Computed values

formula & space group & system & theory & computed band gap [eV] \\
\hline
Ca2MnAg3Ge4 & C222 & - & HSE06 & 0.00 \\
ZnCdMg2Te4 & P-4m2 & (110)-plane biaxial strain: +2% & HSE06 & 2.25 \\